DFT results

Task: estimate the GGA-PBEsol result for Er3CuAl3Ge2 (P-62m) (remark: 4f moments left out).
Answer: net spin moment 0.00 Bohr magnetons per atom